Computed values

| Compound | Case | Functional | Remark | Result |
|---|---|---|---|---|
| gas-phase VCl4 + SiCl3 abstraction product complex before separation into VCl3 and SiCl4 | triplet | ωB97X-D3(BJ) | - | entropy at 298 K and 1 bar relative to the separated reactants -153.2 J/(mol K); total Hirshfeld charge on the first reactant's atoms -0.24 e; net spin population on the first reactant's atoms 1.99 |
| the product complex of the gas-phase protolysis GeCl2(NH2)2 + NH3 → GeCl(NH2)3 + HCl | singlet | ωB97X-D3(BJ) | - | entropy at 298 K and 1 bar relative to the separated reactants -144.2 J/(mol K); total Hirshfeld charge on the first reactant's atoms -0.09 e |
| the product complex of the gas-phase abstraction RhH(PF3)4 + NH2 → Rh(PF3)4 + NH3 | doublet | ωB97X-D3(BJ) | - | entropy at 298 K and 1 bar relative to the separated reactants -110.7 J/(mol K); Rh-N distance (additional bond between the two reactants) 2.70 Å; Rh-N Mayer bond order (additional bond between the two reactants) 0.17; total Hirshfeld charge on the first reactant's atoms 0.00 e; net spin population on the first reactant's atoms 0.88 |
| intermediate of the gas-phase protolysis Ir(hfac)(CO)2 + HI → IrI(CO)2 + Hhfac | singlet, whose only reacting bonds are the old Ir-O and the new Ir-I; Hhfac: hexafluoroacetylacetone (enol), hfac: hexafluoroacetylacetonate | ωB97X-D3(BJ) | - | entropy at 298 K and 1 bar relative to the separated reactants -150.1 J/(mol K); Ir-H distance (additional bond between the two reactants) 1.56 Å; Ir-H Mayer bond order (additional bond between the two reactants) 0.87; C-I distance (additional bond between the two reactants) 4.54 Å; C-I Mayer bond order (additional bond between the two reactants) 0.13; total Hirshfeld charge on the first reactant's atoms 0.21 e |
| reactant complex of the gas-phase protolysis ScCp2Cl + HCl → ScCpCl2 + CpH | singlet | ωB97X-D3(BJ) | - | entropy at 298 K and 1 bar relative to the separated reactants -147.8 J/(mol K); Cl-H distance (additional bond between the two reactants) 1.95 Å; Cl-H Mayer bond order (additional bond between the two reactants) 0.17; total Hirshfeld charge on the first reactant's atoms -0.07 e |
| reactant complex of the gas-phase protolysis Hf(N(CH3)2)4 + (CH3)2NNH2 → Hf(CH3N(CH3)NH)(N(CH3)2)3 + HN(CH3)2 | singlet | ωB97X-D3(BJ) | - | entropy at 298 K and 1 bar relative to the separated reactants -190.5 J/(mol K); total Hirshfeld charge on the first reactant's atoms -0.21 e |
| entrance-channel complex of the gas-phase ZrCl4 + CH3SH → Zr(CH3S)Cl3 + HCl protolysis | singlet | ωB97X-D3(BJ) | - | entropy at 298 K and 1 bar relative to the separated reactants -143.8 J/(mol K); total Hirshfeld charge on the first reactant's atoms -0.24 e |
| product complex of the vapor-phase ligand redistribution SiH2ClCH3 + Al(CH3)3 → SiH2(CH3)2 + Al(CH3)2Cl | singlet | ωB97X-D3(BJ) | - | entropy at 298 K and 1 bar relative to the separated reactants -159.5 J/(mol K); Si-Al distance (additional bond between the two reactants) 3.18 Å; Si-Al Mayer bond order (additional bond between the two reactants) 0.12; H-Al distance (additional bond between the two reactants) 1.92 Å; H-Al Mayer bond order (additional bond between the two reactants) 0.21; total Hirshfeld charge on the first reactant's atoms -0.05 e |
| Ta(CH3)3Cl2···NH2 pre-reaction complex for gas-phase abstraction leading to Ta(CH2)(CH3)2Cl2 + NH3 | doublet | ωB97X-D3(BJ) | - | entropy at 298 K and 1 bar relative to the separated reactants -122.4 J/(mol K); Ta-N distance (additional bond between the two reactants) 1.98 Å; Ta-N Mayer bond order (additional bond between the two reactants) 1.27; total Hirshfeld charge on the first reactant's atoms 0.09 e; net spin population on the first reactant's atoms 1.00 |
| product complex of the vapor-phase ligand redistribution Ta(CH3O)5 + AlCl3 → Ta(CH3O)4Cl + Al(CH3O)Cl2 | singlet | ωB97X-D3(BJ) | - | entropy at 298 K and 1 bar relative to the separated reactants -207.4 J/(mol K); O-Al distance (additional bond between the two reactants) 1.79 Å; O-Al Mayer bond order (additional bond between the two reactants) 0.75; total Hirshfeld charge on the first reactant's atoms 0.28 e |
| product complex of the vapor-phase ligand redistribution TaCl5 + GeH4 → TaHCl4 + GeH3Cl | singlet | ωB97X-D3(BJ) | - | entropy at 298 K and 1 bar relative to the separated reactants -126.0 J/(mol K); total Hirshfeld charge on the first reactant's atoms -0.13 e |
| the reactant complex of the gas-phase ligand exchange HfH(CH3O)3 + AlH3 → HfH2(CH3O)2 + AlH2(CH3O) | singlet | ωB97X-D3(BJ) | - | entropy at 298 K and 1 bar relative to the separated reactants -139.8 J/(mol K); Hf-Al distance (additional bond between the two reactants) 2.92 Å; Hf-Al Mayer bond order (additional bond between the two reactants) 0.37; H-Al distance (additional bond between the two reactants) 1.68 Å; H-Al Mayer bond order (additional bond between the two reactants) 0.56; total Hirshfeld charge on the first reactant's atoms 0.12 e |
| the product complex of the gas-phase abstraction MoOCl3 + SiCl3 → MoOCl2 + SiCl4 | triplet | ωB97X-D3(BJ) | - | entropy at 298 K and 1 bar relative to the separated reactants -173.5 J/(mol K); total Hirshfeld charge on the first reactant's atoms -0.22 e; net spin population on the first reactant's atoms 1.97 |
| product complex of the gas-phase ligand exchange Sc(N(CH3)2)3 + Zn(C2H5)2 → Sc(N(CH3)2)2(C2H5) + Zn(N(CH3)2)(C2H5) | singlet | ωB97X-D3(BJ) | - | entropy at 298 K and 1 bar relative to the separated reactants -189.8 J/(mol K); Sc-C distance (additional bond between the two reactants) 2.73 Å; Sc-C Mayer bond order (additional bond between the two reactants) 0.17; N-Zn distance (additional bond between the two reactants) 2.05 Å; N-Zn Mayer bond order (additional bond between the two reactants) 0.44; total Hirshfeld charge on the first reactant's atoms 0.01 e |
| product complex of the gas-phase ligand exchange Rh(acac)(cod) + SiCl4 → Rh(cod)Cl + SiCl3OC(CH3)(CHC(CH3)(O)) | singlet; acac: acetylacetonate, cod: 1,5-cyclooctadiene | ωB97X-D3(BJ) | - | entropy at 298 K and 1 bar relative to the separated reactants -179.6 J/(mol K); Rh-Cl distance (additional bond between the two reactants) 2.40 Å; Rh-Cl Mayer bond order (additional bond between the two reactants) 0.48; total Hirshfeld charge on the first reactant's atoms 0.37 e |
| an intermediate of the gas-phase reaction Ru(C2H5)Cp(CO)2 + Si(OH)(OSiH3)3 → Ru(C2H5)(OH)(CO)2 + Si(OSiH3)3(cyclo[CHCHCHCHCH]) | singlet, with both the old and the new bonds; second reactant: a molecular model of a lone silanol; surface modeled: silica | ωB97X-D3(BJ) | - | entropy at 298 K and 1 bar relative to the separated reactants -252.4 J/(mol K); Ru-O distance (additional bond between the two reactants) 2.08 Å; Ru-O Mayer bond order (additional bond between the two reactants) 0.25; total Hirshfeld charge on the first reactant's atoms 0.22 e |
| gas-phase B(CH3)3 + NH2 abstraction product complex before separation into B(CH2)(CH3)2 and NH3 | doublet | ωB97X-D3(BJ) | - | entropy at 298 K and 1 bar relative to the separated reactants -152.0 J/(mol K); B-N distance (additional bond between the two reactants) 1.72 Å; B-N Mayer bond order (additional bond between the two reactants) 0.64; total Hirshfeld charge on the first reactant's atoms -0.22 e; net spin population on the first reactant's atoms 0.95 |
| gas-phase intermediate of MoOF4 + Si(OSiH3)3 → MoF4 + Si(O)(OSiH3)3 | doublet, with both the old and the new bonds; second reactant: a molecular model of an E′ centre, which is a threefold Si with an unpaired electron; surface modeled: silica | ωB97X-D3(BJ) | - | entropy at 298 K and 1 bar relative to the separated reactants -190.3 J/(mol K); total Hirshfeld charge on the first reactant's atoms -0.22 e; net spin population on the first reactant's atoms 1.00 |
| reactant complex of the gas-phase ligand exchange Rh(EtCp)(cod) + Al(CH3)3 → Rh(CH3)(cod) + Al(EtCp)(CH3)2 | singlet; cod: 1,5-cyclooctadiene | ωB97X-D3(BJ) | - | entropy at 298 K and 1 bar relative to the separated reactants -186.5 J/(mol K); total Hirshfeld charge on the first reactant's atoms 0.24 e |
| reactant complex of the gas-phase addition MoO2Cl2 + SiH3N(CH3)2 → MoO(N(CH3)2)(SiH3O)Cl2 | singlet | ωB97X-D3(BJ) | - | entropy at 298 K and 1 bar relative to the separated reactants -197.1 J/(mol K); total Hirshfeld charge on the first reactant's atoms -0.20 e |
| intermediate in the gas-phase ligand-exchange reaction Ni(C2H5)Cl + Zn(C2H5)2 → Ni(C2H5)2 + Zn(C2H5)Cl | singlet, with both the old and the new bonds | ωB97X-D3(BJ) | - | entropy at 298 K and 1 bar relative to the separated reactants -187.3 J/(mol K); Ni-Zn distance (additional bond between the two reactants) 2.40 Å; Ni-Zn Mayer bond order (additional bond between the two reactants) 0.23; total Hirshfeld charge on the first reactant's atoms -0.15 e |
| prereaction complex for the ligand exchange In(CH3)2F(g) + Al(CH3)3(g) → In(CH3)3(g) + Al(CH3)2F(g) | singlet | ωB97X-D3(BJ) | - | entropy at 298 K and 1 bar relative to the separated reactants -184.7 J/(mol K); In-Al distance (additional bond between the two reactants) 2.68 Å; In-Al Mayer bond order (additional bond between the two reactants) 0.18; C-Al distance (additional bond between the two reactants) 2.16 Å; C-Al Mayer bond order (additional bond between the two reactants) 0.60; total Hirshfeld charge on the first reactant's atoms 0.02 e |
| intermediate of the gas-phase ligand exchange BBr3 + Al(N(CH3)2)3 → BBr2N(CH3)2 + Al(N(CH3)2)2Br | singlet, with both the old and the new bonds | ωB97X-D3(BJ) | - | entropy at 298 K and 1 bar relative to the separated reactants -193.2 J/(mol K); total Hirshfeld charge on the first reactant's atoms -0.12 e |
| intermediate of the gas-phase ligand exchange AlH(C2H5)2 + AlH3 → AlH2(C2H5) + AlH2(C2H5) | singlet, with both the old and the new bonds | ωB97X-D3(BJ) | - | entropy at 298 K and 1 bar relative to the separated reactants -162.5 J/(mol K); Al-Al distance (additional bond between the two reactants) 2.56 Å; Al-Al Mayer bond order (additional bond between the two reactants) 0.30; total Hirshfeld charge on the first reactant's atoms 0.07 e |
| intermediate of the gas-phase ligand exchange Ru(CH3)Cp(CO)2 + AlCl3 → Ru(CH3)Cl(CO)2 + AlCpCl2 | singlet, with both the old and the new bonds | ωB97X-D3(BJ) | - | entropy at 298 K and 1 bar relative to the separated reactants -175.2 J/(mol K); Ru-Cl distance (additional bond between the two reactants) 2.51 Å; Ru-Cl Mayer bond order (additional bond between the two reactants) 0.41; total Hirshfeld charge on the first reactant's atoms 0.09 e |
| prereaction complex for the ligand exchange MoH2Cl2(g) + SiH4(g) → MoH3Cl(g) + SiH3Cl(g) | triplet | ωB97X-D3(BJ) | - | entropy at 298 K and 1 bar relative to the separated reactants -131.9 J/(mol K); Mo-Si distance (additional bond between the two reactants) 2.84 Å; Mo-Si Mayer bond order (additional bond between the two reactants) 0.37; total Hirshfeld charge on the first reactant's atoms -0.07 e; net spin population on the first reactant's atoms 1.92 |
| intermediate of the gas-phase ligand exchange Ni(Me-amd)2 + BH3 → NiH(Me-amd) + BH2N(C(CH3)(NCH3))(CH3) | singlet, with both the old and the new bonds; Me-amd: N,N'-dimethylacetamidinate | ωB97X-D3(BJ) | spin-contaminated | entropy at 298 K and 1 bar relative to the separated reactants -169.2 J/(mol K); Ni-B distance (additional bond between the two reactants) 2.17 Å; Ni-B Mayer bond order (additional bond between the two reactants) 0.32; Ni-H distance (additional bond between the two reactants) 2.07 Å; Ni-H Mayer bond order (additional bond between the two reactants) 0.12; total Hirshfeld charge on the first reactant's atoms 0.22 e |